First-principles data

compound  system  theory  isotropic ¹⁷O hyperfine coupling a [MHz]  axial ¹⁷O hyperfine coupling b (A∥ = a + 2b) [MHz]  quadrupole coupling eQVzz/h of ¹⁷O [MHz]  net spin on the atom (in its Voronoi cell) [electrons]
low quartz (silicon(IV) oxide)  C at the O position next to Mg at the Si position, charge -1, spin 1/2, about C1 symmetry, nucleus: O with 2 Si at 1.59 to 1.63 Å, 2.87 Å from the atom with the most spin  PBEsol on HSE06 geometries  -20.2  -2.80  -5.17  0.023